Calculated properties

rhombohedral LaBN2 (space group No. 166) by PBE => formation enthalpy -1.27 eV atom⁻¹